Calculated properties

[PBE0-D3(BJ) on r²SCAN+rVV10 geometries] Al2SiO5 in non-crystalline form, reaction Si-O + H2O → Si-OH + H-O of one molecule with one Si-O bond, attack on Si with 4 O ligands, at one bond of length 1.57 Å selected for a low TS, leaving O attached to 1 Si and 1 Al at 147° relative to the bond (remark: barely checked against measurements; a learned potential made the glass; other bonds change too; probably about 0.2 eV too low, to judge by coupled cluster on molecules; the search is unsure in glasses with a metal; the attacked bond doesn't fully break): transition state energy E_TS (referenced to the free gas and pristine glass) = -0.19 eV
[r²SCAN with HSE06 band edges] zinc-blende AlP [F-43m, #216], Ta interstitial (Ta_i) (remark: a lower state may be missing): lower end of the stable charge-state range = 0.00 e
[r²SCAN-D4//ωB97X-D3(BJ)] O-atom loss on electron ionization of gaseous RuO3F2 (products: RuO2F2⁺ + O + 2 e⁻) (remark: not checked against measurements): thermochemical threshold E_th(0 K) = 13.24 eV
[r²SCAN+rVV10//rev-vdW-DF2] reaction Ni(tmeda)Cl2(g) + 5/4 Si2H6(g) → NiSi2(s) + tmeda(g) + 1/2 SiCl4(g) + 15/4 H2(g), tmeda: tetramethylethylenediamine (remark: this method missed its lab check, putting depositions too far uphill): reaction energy (electronic) = -1.84 eV, ΔG at 200 °C with each gas at 1 bar = -3.68 eV, ΔG at 300 °C with each gas at 1 bar = -4.01 eV, ΔG at 400 °C with each gas at 1 bar = -4.35 eV
[HSE06 on r²SCAN geometries] amorphous oxide with a metal composition of In:Ga:Zn = 10:1:1, In atom (with a share of the trapped electrons; neighbours O at 2.08, 2.17, 2.19 and 2.20 Å; nearest metal In at 2.92 Å; 2.45 Å from the defect) at an O vacancy holding one H (charge -1; as H on metal; the missing O was bonded to 4 In; nearest metals In at 2.2 Å, In at 2.4 Å, In at 2.5 Å, In at 2.6 Å and In at 2.6 Å) (remark: such values missed their lab check, which had only other elements; a learned potential made the glass; it may ionize in a larger cell; metals trap two of the electrons, and in HSE06 such forms are almost never as stable as charge +1): ¹¹⁵In NMR quadrupolar coupling parameter C_Q = 209 MHz, electric field gradient asymmetry parameter = 0.45
[r²SCAN-D4//PBE0-D3(BJ)] the gas-phase reaction BH2F → BH + HF (remark: not checked against measurements; the program warned about an electronic state): enthalpy of reaction at 298 K = 512.0 kJ/mol
[a collision-limit estimate on PBE0-D3(BJ)] gas-phase reaction CI4 → CI3 + I (remark: not checked against measurements): log10 of an upper bound on the high-pressure rate constant in s⁻¹ at 200 °C = 1.9, log10 of an upper bound on the high-pressure rate constant in s⁻¹ at 300 °C = 4.7, log10 of an upper bound on the high-pressure rate constant in s⁻¹ at 400 °C = 6.6
[PBE0-D3(BJ)//ωB97X-D3(BJ)] the gas-phase ion-pair formation e⁻ + W(C6H6)(CO)2 → W(C6H6)(CO)⁻ + CO⁺ + e⁻ (remark: not checked against measurements; a ground state's spin is unsure): thermochemical threshold E_th(0 K) = 15.60 eV